LiCu3 (Pm-3m, cubic), shear strain of +3.6% between the [110] and [001] directions | GGA-PBEsol | strain-induced change in total energy: 3.035 meV per atom | tangential stress: 2.461 GPa